First-principles data

bare amorphous HfO2, surface O atom (bonded to 2 Hf; 0.4 Å below the surface's top heavy atom; one of 2 alike) | r2SCAN+rVV10 (remark: one small patch, and a learned potential made the glass) | shortest O-Hf bond distance 1.94 Å | longest O-Hf bond distance 1.99 Å